Simulation summary

Formula, Space group, Method, Magnetic moment [μB/atom]
RaSrLuTaO6, R3, r2SCAN, 0.00
RbAgPd2F6, R32, r2SCAN, 0.00
Co4ZnAl3, Im-3m, r2SCAN, 0.00
RbNaAu5, R-3m, r2SCAN, 0.00